Calculated properties

Within r2SCAN+D3(BJ), a sheet of Zr2VTe6 (space group C2/m) (2 layers) is found to have a workfunction of 5.33 eV.

Within HSE06 hybrid DFT, the (110) surface of Ti5Ru4Zn (space group P4/mmm) (8.6 Å film) is found to have a workfunction of 4.59 eV.